Simulation summary

Crystal	Symmetry	Functional	Remark	Enthalpy of formation [eV per atom]
Mg3Zn4CdS2Se2Te4	P1, no. 1	vdW-DF2	doubtful: it includes the strain energy of another functional's geometry	-0.85